formula & symmetry & method & remark & volume [Å3/atom] \\
\hline
In2Ag3Sn2 & C2/m & PET-OMat-S (machine-learned potential) & doubtful & 23.1 \\